DFT results

ordered Ta0.5Nb0.5N [No. 187], neutral N vacancy defect (VN), 36-site supercell, all Δμ = 0 relative to the elemental phases | PBEsol | E_f 3.07 eV
Zn6S4SeTe [No. 156], neutral Te on the Zn site (TeZn) (site 4 of 6), 36-site supercell, all Δμ = 0 relative to the elemental phases | PET-OMat-S+D3(BJ) (machine-learned potential) | E_f 3.39 eV
ordered Ge0.75Si0.25 [No. 156], neutral Ge vacancy defect (VGe) (site 5 of 6), 32-atom cell, Si-rich growth conditions | PBE | E_f 2.15 eV
HfTa2Nb3N6 [Pm], neutral Nb-on-Ta antisite (site 2 of 2), 24-atom cell, from the pure elements | PBEsol | E_f -0.17 eV
NbVO4 [No. 14], neutral O vacancy defect (Va_O) (next to 1 Nb and 2 V), 36-site supercell, all Δμ = 0 relative to the elemental phases | WC (remark: doubtful: it includes the strain energy of another functional's geometry) | E_f 5.36 eV
spinel magnesium cobaltite, neutral Co vacancy defect (VCo), 28-site supercell, all Δμ = 0 relative to the elemental phases | r2SCAN (remark: doubtful) | E_f 4.76 eV
cubic gallium(III) phosphide, neutral P on the Ga site (PGa), 32-atom cell, Ga-rich growth conditions | RPBE (remark: doubtful: it includes the strain energy of another functional's geometry) | E_f 3.61 eV
2H-MoS2 [P63/mmc], neutral S vacancy, 24-atom cell, S-rich | SevenNet-0+D3(BJ) (machine-learned potential) | E_f 3.15 eV